First-principles data

CaP₂Ru₂ (I4/mmm), conduction-band electrons / r2SCAN with spin–orbit coupling (remark: The undoped crystal's own electrons and holes change the coefficient by 10 μV/K or more up to 10²¹ per cm³ at 300 K, up to 10²¹ at 600 K and up to 10²¹ at 900 K, and the second set's often at heavier doping and lower temperature too. Those values hang on the overlap, and on giving electrons and holes the same relaxation time. r2SCAN can close a real gap. HSE06 gives these bands no gap) / S at carrier concentration 1e+18 cm⁻³ and T = 900 K -2 μV/K / S at carrier concentration 1e+19 cm⁻³ and T = 900 K -2 μV/K / S at carrier concentration 1e+20 cm⁻³ and T = 900 K -2 μV/K / S at carrier concentration 1e+21 cm⁻³ and T = 900 K -2 μV/K
Se₆TiZr₂ (C2/m), holes / r2SCAN with spin–orbit coupling (remark: The undoped crystal's own electrons and holes change the coefficient by 10 μV/K or more up to 10¹⁹ per cm³ at 300 K, up to 10²⁰ at 600 K and up to 10²⁰ at 900 K, and the second set's often at heavier doping and lower temperature too. Those values hang on the gap, and on giving electrons and holes the same relaxation time. r2SCAN usually makes a gap too narrow. HSE06 gives these bands a gap of 0.47 eV) / S at carrier concentration 1e+18 cm⁻³ and T = 900 K 50 μV/K / S at carrier concentration 1e+19 cm⁻³ and T = 900 K 59 μV/K / S at carrier concentration 1e+20 cm⁻³ and T = 900 K 122 μV/K / S at carrier concentration 1e+21 cm⁻³ and T = 900 K 87 μV/K
LiMgO₄P (Pnma), conduction-band electrons / HSE06 with spin–orbit coupling / S at carrier concentration 1e+18 cm⁻³ and T = 900 K -550 μV/K / S at carrier concentration 1e+19 cm⁻³ and T = 900 K -353 μV/K / S at carrier concentration 1e+20 cm⁻³ and T = 900 K -169 μV/K
Ca₂InN (Cmcm), holes / HSE06 with spin–orbit coupling / S at carrier concentration 1e+18 cm⁻³ and T = 900 K 17 μV/K / S at carrier concentration 1e+19 cm⁻³ and T = 900 K 17 μV/K / S at carrier concentration 1e+20 cm⁻³ and T = 900 K 18 μV/K / S at carrier concentration 1e+21 cm⁻³ and T = 900 K 19 μV/K